Calculated properties

When Y5ScAl4 in P4/mmm is calculated with r2SCAN+SOC (remark: doubtful: it includes the strain energy of another functional's geometry), the energy of formation is -0.4 eV per atom.

When Y3Pd2Sn3 in P-62m is calculated with r2SCAN+SOC (remark: doubtful: it includes the strain energy of another functional's geometry), the energy of formation is -0.9 eV per atom.